Task: estimate the HSE06 (partly with r²SCAN force constants) + T-matrix and Boltzmann transport result for $\mathrm{Pt_{Si}}$ in 3C-silicon carbide (charge +2, no free-carrier scattering, 1e20 defects/cm³) (remark: the same calculation in r2SCAN missed its lab check on dopants that give free carriers; the defect's scattering is probably a little low; from a small supercell, whose images affect the defect strongly).
Answer: lattice thermal conductivity (LTC) at T = 200 K 202 W m⁻¹ K⁻¹, lattice thermal conductivity (LTC) at T = 400 K 147 W m⁻¹ K⁻¹ and lattice thermal conductivity (LTC) at T = 600 K 114 W m⁻¹ K⁻¹

Q: What does HSE06 (partly with r²SCAN force constants) + T-matrix and Boltzmann transport give for $\mathrm{Cr_{Mg}}$ in periclase (magnesium oxide) (charge +1, 3 unpaired electrons, no free-carrier scattering, 1e20 defects/cm³) (remark: the same calculation in r2SCAN missed its lab check on dopants that give free carriers; the defect's scattering is probably a little low; leaves out scattering by the defect's spin or reorientation)?
A: The lattice thermal conductivity (LTC) at T = 200 K is 78.3 W m⁻¹ K⁻¹, the lattice thermal conductivity (LTC) at T = 400 K is 36.5 W m⁻¹ K⁻¹ and the lattice thermal conductivity (LTC) at T = 600 K is 23.1 W m⁻¹ K⁻¹.

Task: estimate the r²SCAN + T-matrix and Boltzmann transport result for $\mathrm{H_{As}}$ in zinc-blende aluminum arsenide (charge +2, H relaxed off the site, no free-carrier scattering, 1e20 defects/cm³) (remark: this method missed its lab check on dopants that give free carriers; the defect's scattering is probably a little low).
Answer: lattice thermal conductivity (LTC) at T = 200 K 34.1 W m⁻¹ K⁻¹, lattice thermal conductivity (LTC) at T = 400 K 21.6 W m⁻¹ K⁻¹ and lattice thermal conductivity (LTC) at T = 600 K 16.5 W m⁻¹ K⁻¹

Q: What does r²SCAN + T-matrix and Boltzmann transport give for $\mathrm{Er_{Si}}$ in zinc-blende Ge$_{0.5}$Si$_{0.5}$ (space group F-43m, No. 216) (ordered model, charge -1, Er relaxed off the site, no free-carrier scattering, 1e20 defects/cm³) (remark: this method missed its lab check on dopants that give free carriers; the real, disordered material conducts heat much less well; rough, as an atom is too loosely held to be harmonic)?
A: The lattice thermal conductivity (LTC) at T = 200 K is 28.8 W m⁻¹ K⁻¹, the lattice thermal conductivity (LTC) at T = 400 K is 20.2 W m⁻¹ K⁻¹ and the lattice thermal conductivity (LTC) at T = 600 K is 16.6 W m⁻¹ K⁻¹.

Task: estimate the r²SCAN + T-matrix and Boltzmann transport result for $\mathrm{W_{Zn}}$ in indium gallium zinc oxide (ZnInGaO$_4$) (space group R3m, No. 160) (ordered model, charge +4, no free-carrier scattering, 1e20 defects/cm³, averaged over directions) (remark: this method missed its lab check on dopants that give free carriers; the defect's scattering is probably a little low; the real, disordered material conducts heat much less well).
Answer: lattice thermal conductivity (LTC) at T = 200 K 22.6 W m⁻¹ K⁻¹, lattice thermal conductivity (LTC) at T = 400 K 11.6 W m⁻¹ K⁻¹ and lattice thermal conductivity (LTC) at T = 600 K 8.10 W m⁻¹ K⁻¹

Q: What does r²SCAN + T-matrix and Boltzmann transport give for $\mathrm{Sb_{B}}$ in zinc-blende boron nitride (neutral, 1e20 defects/cm³) (remark: this method missed its lab check)?
A: The lattice thermal conductivity (LTC) at T = 200 K is 284 W m⁻¹ K⁻¹, the lattice thermal conductivity (LTC) at T = 400 K is 195 W m⁻¹ K⁻¹ and the lattice thermal conductivity (LTC) at T = 600 K is 181 W m⁻¹ K⁻¹.

Task: estimate the PBEsol (partly with r²SCAN force constants) + T-matrix and Boltzmann transport result for Te on C's site in C (space group Fd-3m) (charge +2, no free-carrier scattering, 1e20 defects/cm³) (remark: the same calculation in r2SCAN missed its lab check on dopants that give free carriers; from a small supercell, whose images affect the defect strongly).
Answer: lattice thermal conductivity (LTC) at T = 200 K 610 W m⁻¹ K⁻¹, lattice thermal conductivity (LTC) at T = 400 K 441 W m⁻¹ K⁻¹ and lattice thermal conductivity (LTC) at T = 600 K 400 W m⁻¹ K⁻¹

Q: What does PBEsol (partly with r²SCAN force constants) + T-matrix and Boltzmann transport give for $\mathrm{Al_{i}}$ in zinc-blende indium phosphide (charge +3, no free-carrier scattering, 1e20 defects/cm³) (remark: the same calculation in r2SCAN missed its lab check on dopants that give free carriers; the defect's scattering is probably a little low)?
A: The lattice thermal conductivity (LTC) at T = 200 K is 28.8 W m⁻¹ K⁻¹, the lattice thermal conductivity (LTC) at T = 400 K is 15.4 W m⁻¹ K⁻¹ and the lattice thermal conductivity (LTC) at T = 600 K is 10.6 W m⁻¹ K⁻¹.